Computed values

## O-deficient antipolar orthorhombic (Pbca) ZrO₂ with 6.25% of the O sites vacant, uncompensated, Zr₃₂O₆₀ supercell, cell shape and volume relaxed to zero stress
HSE06 on r²SCAN+rVV10 geometries results
remark: not checked against measurements
E_HOMO − E_HOMO(polar Pca2_1 phase), anion-aligned: 0.03 eV
conduction-band-minimum shift from the polar Pca21 phase's value, anion-aligned: -0.08 eV

## tetragonal P42/nmc phase of ZrO₂ with Sc on 6.25% of the cation sublattice, 1.56% of O sites vacant for charge compensation and a further 1.56% vacant without compensation, zero external stress, random alloy modelled by one Zr₃₀Sc₂O₆₂ SQS
HSE06 on r²SCAN+rVV10 geometries results
remark: not checked against measurements
E_HOMO − E_HOMO(polar Pca2_1 phase), anion-aligned: 0.49 eV
conduction-band-minimum shift from the polar Pca21 phase's value, anion-aligned: 0.37 eV

## tetragonal (P42/nmc) HfO₂ co-doped with 6.25 at.% Gd and 6.25 at.% Nb (cation basis), zero external stress, random alloy modelled by one Hf₂₈Gd₂Nb₂O₆₄ SQS
HSE06 on r²SCAN+rVV10 geometries results
remark: not checked against measurements; the tetragonal cell is distorted, and is tetragonal only on average; 4f levels left out
E_HOMO − E_HOMO(polar Pca2_1 phase), anion-aligned: -0.08 eV
conduction-band-minimum shift from the polar Pca21 phase's value, anion-aligned: 0.18 eV

## Ce-substituted Hf₀.₅Zr₀.₅O₂ (monoclinic, P21/c) with a Ce cation fraction of 12.5%, zero external stress, random alloy modelled by one Hf₁₄Zr₁₄Ce₄O₆₄ SQS
HSE06 on r²SCAN+rVV10 geometries results
remark: not checked against measurements
E_HOMO − E_HOMO(polar Pca2_1 phase), anion-aligned: -0.01 eV
conduction-band-minimum shift from the polar Pca21 phase's value, anion-aligned: 0.07 eV

## antipolar orthorhombic (Pbca) HfO2 with Al on 6.25% of the cation sites, Ce on 3.12% of the cation sites and compensating vacancies on 1.56% of the O sites, stress-free, one quasi-random Hf29Al2CeO63 cell
HSE06 on r²SCAN+rVV10 geometries results
remark: not checked against measurements
E_HOMO − E_HOMO(polar Pca2_1 phase), anion-aligned: -0.08 eV
conduction-band-minimum shift from the polar Pca21 phase's value, anion-aligned: 0.30 eV

## tetragonal (P42/nmc) ZrO₂ co-doped with 6.25 at.% Sc and 6.25 at.% Ta (cation basis), zero external stress, random alloy modelled by one Zr₂₈Sc₂Ta₂O₆₄ SQS
HSE06 on r²SCAN+rVV10 geometries results
remark: not checked against measurements
E_HOMO − E_HOMO(polar Pca2_1 phase), anion-aligned: -0.16 eV
conduction-band-minimum shift from the polar Pca21 phase's value, anion-aligned: 0.09 eV

## orthorhombic Hf₀.₅Zr₀.₅O₂ (Pbcn, nonpolar) doped with 12.5 cation% La and 6.25 anion% F, zero external stress, random alloy modelled by one Hf₁₄Zr₁₄La₄O₆₀F₄ SQS
HSE06 on r²SCAN+rVV10 geometries results
remark: not checked against measurements
E_HOMO − E_HOMO(polar Pca2_1 phase), anion-aligned: -0.16 eV
conduction-band-minimum shift from the polar Pca21 phase's value, anion-aligned: 0.18 eV

## P42/nmc Hf₀.₅Zr₀.₅O₂ containing 6.25 cation% Ga, 6.25 cation% Sc and compensating vacancies on 3.12% of O sites, zero external stress, random alloy modelled by one Hf₁₄Zr₁₄Ga₂Sc₂O₆₂ SQS
HSE06 on r²SCAN+rVV10 geometries results
remark: not checked against measurements; a more distorted form of the stress-free polar phase is lower
E_HOMO − E_HOMO(polar Pca2_1 phase), anion-aligned: -0.06 eV
conduction-band-minimum shift from the polar Pca21 phase's value, anion-aligned: 0.28 eV

## antipolar orthorhombic (Pbca) HfO₂ where Sc occupies 6.25% of the cation sites and the O sublattice has 1.56% compensating and 1.56% uncompensated vacancies, zero external stress, random alloy modelled by one Hf₃₀Sc₂O₆₂ SQS
HSE06 on r²SCAN+rVV10 geometries results
remark: not checked against measurements
E_HOMO − E_HOMO(polar Pca2_1 phase), anion-aligned: 0.23 eV
conduction-band-minimum shift from the polar Pca21 phase's value, anion-aligned: -0.06 eV

## antipolar orthorhombic (Pbca) Hf0.5Zr0.5O2 with Fe on 18.8% of the cation sites and compensating vacancies on 4.69% of the O sites, stress-free, one quasi-random Hf13Zr13Fe6O61 cell
HSE06 on r²SCAN+rVV10 geometries results
remark: not checked against measurements
E_HOMO − E_HOMO(polar Pca2_1 phase), anion-aligned: 0.00 eV
conduction-band-minimum shift from the polar Pca21 phase's value, anion-aligned: 0.04 eV

## cation–anion co-doped tetragonal HfO₂ (P42/nmc) with La on 12.5% of cation sites and F on 6.25% of anion sites, zero external stress, random alloy modelled by one Hf₂₈La₄O₆₀F₄ SQS
HSE06 on r²SCAN+rVV10 geometries results
remark: not checked against measurements; the tetragonal cell is distorted, and is tetragonal only on average
E_HOMO − E_HOMO(polar Pca2_1 phase), anion-aligned: -0.13 eV
conduction-band-minimum shift from the polar Pca21 phase's value, anion-aligned: -0.16 eV

## P42/nmc Hf₀.₅Zr₀.₅O₂ containing 12.5 cation% La, 6.25 cation% Ti and compensating vacancies on 3.12% of O sites, zero external stress, random alloy modelled by one Hf₁₃Zr₁₃La₄Ti₂O₆₂ SQS
HSE06 on r²SCAN+rVV10 geometries results
remark: not checked against measurements; the tetragonal cell is distorted, and is tetragonal only on average
E_HOMO − E_HOMO(polar Pca2_1 phase), anion-aligned: -0.03 eV
conduction-band-minimum shift from the polar Pca21 phase's value, anion-aligned: 0.41 eV

## Ti:Hf₀.₅Zr₀.₅O₂ in the non-polar Pbcn phase, 12.5% Ti on cation sites, zero external stress, random alloy modelled by one Hf₁₄Zr₁₄Ti₄O₆₄ SQS
HSE06 on r²SCAN+rVV10 geometries results
remark: not checked against measurements
E_HOMO − E_HOMO(polar Pca2_1 phase), anion-aligned: -0.37 eV
conduction-band-minimum shift from the polar Pca21 phase's value, anion-aligned: 0.11 eV

## Ni:ZrO₂ in the antipolar Pbca phase, 6.25 cation% Ni, with compensating V_O on 3.12% of O sites, zero external stress, random alloy modelled by one Zr₃₀Ni₂O₆₂ SQS
HSE06 on r²SCAN+rVV10 geometries results
remark: not checked against measurements
E_HOMO − E_HOMO(polar Pca2_1 phase), anion-aligned: -0.23 eV
conduction-band-minimum shift from the polar Pca21 phase's value, anion-aligned: -0.21 eV

## Co:ZrO₂ in the antipolar Pbca phase, 3.12 cation% Co, with compensating V_O on 1.56% of O sites, zero external stress, random alloy modelled by one Zr₃₁CoO₆₃ SQS
HSE06 on r²SCAN+rVV10 geometries results
remark: not checked against measurements
E_HOMO − E_HOMO(polar Pca2_1 phase), anion-aligned: -0.05 eV
conduction-band-minimum shift from the polar Pca21 phase's value, anion-aligned: -0.03 eV

## antipolar orthorhombic ZrO₂ (Pbca) with 12.5 cat.% Al, 6.25 cat.% Ge and charge-compensating oxygen vacancies (3.12% of O sites), zero external stress, random alloy modelled by one Zr₂₆Al₄Ge₂O₆₂ SQS
HSE06 on r²SCAN+rVV10 geometries results
remark: not checked against measurements; the polar phase is strongly distorted
E_HOMO − E_HOMO(polar Pca2_1 phase), anion-aligned: 0.14 eV
conduction-band-minimum shift from the polar Pca21 phase's value, anion-aligned: -0.09 eV